Computed values

trigonal Au2CNV4 (space group P-3m1) by r2SCAN -> density of states at the Fermi level 0.59 per eV per atom
CaIrSb (space group Pnma) by r2SCAN -> spectral width of the hyperbolic regime 0.00 eV, mean interband ε″ (800–2500 nm) 29
orthorhombic MoRh2V3 (space group Cmmm) by r2SCAN -> volume per atom 13.9 Å^3/atom
tetragonal AuGdSe2 (space group P-421m) by r2SCAN -> volume per atom 24.7 Å^3/atom
tetragonal In5RhTi (space group P4/mmm) by r2SCAN -> volume per atom 21.0 Å^3/atom
tetragonal Ba6Fe8S15 (space group I4/m) by HSE06 -> computed bandgap energy 1.16 eV
monoclinic AlGd2Ge6 (space group C2/m) by r2SCAN -> average atomic basin volume of gadolinium from Bader analysis 18.4 Å3, average atomic basin volume of aluminum from Bader analysis 8.2 Å3, average atomic basin volume of germanium from Bader analysis 23.2 Å3
hexagonal Ga2LaNi3 (space group P6/mmm) by r2SCAN -> spectral width of the hyperbolic regime 0.00 eV, mean interband ε″ (800–2500 nm) 30